First-principles data

Ti diffusion along the (11-24)[1-100] symmetric tilt grain boundary in hcp Ru
functional: DFT-r2SCAN
remark: this method missed its lab check
E$_a$ along [1$\bar{1}$00], with any defect formation energy included: 2.88 eV
E$_a$ along [22$\bar{4}$$\bar{3}$], with any defect formation energy included: 2.75 eV
minimum activation energy over directions, referenced to bulk diffusion: -2.31 eV
activation energy of the triple product sδD_gb minus that of bulk diffusion (easiest direction): -2.68 eV

Mn diffusion along the Σ13 (431)[-111] symmetric tilt grain boundary in fcc Cu
functional: DFT-r2SCAN
remark: this method missed its lab check
E$_a$ along [$\bar{1}$11], with any defect formation energy included: 1.53 eV
E$_a$ along [2$\bar{5}$7], with any defect formation energy included: 1.62 eV

interface diffusion of Bi along the Cu(111)‖3C-SiC(111) coincidence interface (Si-terminated 3C-SiC), 13:9 surface unit cells, twist angle 13.9°, in-plane strain in SiC of -1.4% and -1.4%
functional: RPBE
remark: the same calculation in r2SCAN missed its lab check; an idealized interface
E$_a$ along [$\bar{1}$01], with any defect formation energy included: 1.46 eV
E$_a$ along [1$\bar{2}$1], with any defect formation energy included: 1.46 eV
minimum activation energy over directions, referenced to bulk diffusion: 0.20 eV
activation energy of the triple product sδD_gb minus that of bulk diffusion (easiest direction): -0.42 eV

intergranular oxygen diffusion along the Σ3(112)[1$\bar{1}$0] symmetrical tilt boundary in fcc iridium
functional: RPBE
remark: the same calculation in r2SCAN missed its lab check
E$_a$ along [1$\bar{1}$0], with any defect formation energy included: 1.01 eV
E$_a$ along [11$\bar{1}$], with any defect formation energy included: 1.66 eV
minimum activation energy over directions, referenced to bulk diffusion: -1.62 eV
activation energy of the triple product sδD_gb minus that of bulk diffusion (easiest direction): -2.19 eV

Ru self-diffusion along the coincidence interface of Ru(0001) with Ti-terminated TiN(111), 16:13 surface unit cells, twist angle 13.9°, in-plane strain in TiN of 0.3% and 0.3%
functional: DFT-r2SCAN
remark: this method missed its lab check; an idealized interface
E$_a$ along [2$\bar{1}$$\bar{1}$0], with any defect formation energy included: 3.94 eV
E$_a$ along [01$\bar{1}$0], with any defect formation energy included: 3.94 eV
minimum activation energy over directions, referenced to bulk diffusion: -1.33 eV

migration of W atoms through the bulk rhodium lattice
functional: RPBE
remark: the same calculation in r2SCAN missed its lab check
total activation energy for diffusion: 3.90 eV

Sb hopping along the Rh/TiN coincidence interface (Rh(111) ∥ TiN(111), Ti-terminated), 16:13 surface unit cells, twist angle 13.9°, in-plane strain in TiN of -0.4% and -0.4%
functional: RPBE
remark: the same calculation in r2SCAN missed its lab check; an idealized interface
E$_a$ along [$\bar{1}$01], with any defect formation energy included: 2.84 eV
E$_a$ along [1$\bar{2}$1], with any defect formation energy included: 2.84 eV
minimum activation energy over directions, referenced to bulk diffusion: -0.27 eV
activation energy of the triple product sδD_gb minus that of bulk diffusion (easiest direction): -0.51 eV

diffusion of Ta along the Σ3 (111) symmetric tilt grain boundary with a [1$\bar{1}$0] tilt axis in bcc Mo
functional: RPBE
remark: the same calculation in r2SCAN missed its lab check
E$_a$ along [1$\bar{1}$0], with any defect formation energy included: 2.16 eV
E$_a$ along [11$\bar{2}$], with any defect formation energy included: 2.16 eV
minimum activation energy over directions, referenced to bulk diffusion: -1.86 eV
activation energy of the triple product sδD_gb minus that of bulk diffusion (easiest direction): -1.84 eV